Computed values

With PBEsol, we obtain for SnTiScN (P6_3mc) an elastic stiffness constant C33 of 265.7 GPa, an elastic stiffness constant C44 of 92.67 GPa, a Poisson's ratio (Voigt–Reuss–Hill average) of 0.229, a longitudinal sound speed in the polycrystalline material of 6.448 km s⁻¹, a polycrystalline shear wave velocity of 3.822 km s⁻¹ and a Debye temperature ΘD from the average sound velocity of 509.0 K. Calculations on Zr3MoRu2Si3 (Amm2) with optB86b-vdW yield a formation enthalpy of -0.87 eV per atom. Calculations on Nb4TiTaSi4 (P4/m) with HSE06 yield a V/N of 15.5 Å3/atom. Calculations on hcp Lu ((11-20) in-plane biaxial strain of +3%, no out-of-plane cell relaxation) with HSE06 yield a lowest q = 0 optical phonon frequency ν_opt (minus sign if imaginary) of 59.77 cm^-1. In experiments on unstrained NbSe2 (trigonal prismatic polymorph), the band gap is 0 eV (a metal, no gap). With BEEF-vdW, we obtain for 3R-NbSe2 (R3m) (biaxial ε∥ = +0.5%, (0001) plane) a calculated Eg of 0.00 eV. With PBEsol+SOC, we obtain for NiRh5 (P4/mmm) an average DOS within approximately ±0.2 eV of the Fermi level of 1.454 states/eV per atom. With rVV10, we obtain for Al2ZnGeO6 (P-3m1) a V/N of 10.9 Å3/atom. With PBEsol, we obtain for AlGa3AsP3 (Pmm2) a lowest q = 0 optical phonon frequency ν_opt (minus sign if imaginary) of 87.64 cm^-1, an average lattice thermal conductivity at 300 K of 38.29 W/m·K and a direction-averaged lattice contribution to the thermal conductivity at 300 K with every element isotopically pure of 39.31 W/m·K. Calculations on RbVSe2 (I-4m2) with HSE06 yield a formation enthalpy of -1.15 eV per atom. Calculations on MgSi2O5 (Cmcm) with PBEsol yield a formation enthalpy of -2.68 eV per atom. Calculations on ZnAg2Hf (Fm-3m) with HSE06 yield an elastic stiffness constant C44 of 62.78 GPa and a Poisson's ratio (Voigt–Reuss–Hill average) of 0.389. Calculations on CsNaOsO4 (I-4) with MACE-MPA-0 (machine-learned potential) yield a lowest q = 0 optical phonon frequency ν_opt (minus sign if imaginary) of 65.04 cm^-1.